Simulation summary

aqueous-phase scission of the Si-N linkage of the cluster SiH(OH)2-NHSiH3 (model for Si3N4) by HO2⁻, keeping the anion's O-O bond unbroken (with 3 extra explicit water molecules and 1 M etchant, via an associative route) was studied in LC-ωPBE-D3(BJ)/SMD//B3LYP-D4 (remark: this method missed its lab check), where its Gibbs energy of the product complex relative to the separated reactants (25 °C) equals -22.6 kJ/mol. The etch step (*NH)2(*O)Si(OH) + HF(g) + HF(g) → (*NH)2SiF(OH) + *OH + HF(g) (HF breaking the Si-O back bond, with a second HF as the proton's relay) on amorphous Si2N2O with 1.7 NH2, 3.4 OH and 3.4 NH per nm² (at the Si that starts bonded to O at 1.62, O at 1.66, N at 1.70 and N at 1.73 Å, whose 1.66 Å bond breaks, 1.18 nm² cell) was studied in HSE06-D3(BJ)//r2SCAN+rVV10 (remark: not checked against measurements; its edge-sharing tetrahedra may be unusually reactive; one patch of a glass that a learned potential made; one site of one small amorphous model; the surface is metastable, as it has a lower form), where its reaction energy (from the separated reactants to the separated products) equals -0.64 eV, its reaction energy (from the separated reactants to the adsorbed products, before desorption) equals -0.98 eV and its desorption energy of the gaseous product equals 0.34 eV.